Calculated properties

Q: What does ωB97X-D3(BJ) give for gaseous ZrOI2 (name: diiodooxozirconium)?
A: The Zr-O distance is 1.715 Å, the Zr-I distance (center to ligand) is 2.704 Å, the I-Zr-I angle is 127 degrees and the I-Zr-O angle is 115 degrees.

Task: estimate the B3LYP-D4/C-PCM result for the fourth transition state in the aqueous cleavage of the Zr-O bond of Zr(OH)3-OZr(OH)3 (a cluster model of ZrO2) by two HF (3 further explicit waters, etchant at 1 mol/L, its parts already together, a path on which the metal first binds the new group; at this point: Zr-O breaks).
Answer: Zr-O distance (bond to the leaving group) 3.061 Å and magnitude of the imaginary frequency 116 cm-1